First-principles data

DFT (r2SCAN) predicts that O at an interstitial site (O_i) in 4H-SiC (P63mc) (total spin moment of 1 μB in the +1 charge state and 0 μB in the 0 charge state, with a metastable structure in the 0 charge state) (remark: other motions may carry the capture; from an extrapolated curve; such barriers missed their lab check, and real ones can be far lower) has a Marcus electron-capture barrier, q = +1 of 0.32 eV.